Calculated properties

compound	system	theory	remark	intrinsic-atomic-orbital (IAO) charge of As (ground state) [e]
Al$_{2}$O$_{3}$ on the As-terminated In$_{0.5}$Ga$_{0.5}$As(001) surface	As atom (bonded to 1 Al at 2.47 Å, 1 Ga at 2.53 Å, 1 As at 2.54 Å and 1 In at 2.73 Å; 2.5 Å from the defect's centre; 1.3 Å into the In0.5Ga0.5As from the interface) at an As dangling bond (backed by one Al, one Ga and one In) (charge +1; 1.1 Å into the In0.5Ga0.5As from the interface) in a stack	HSE06 hybrid DFT	one small model of the interface; the alloy is an ordered stand-in	-0.13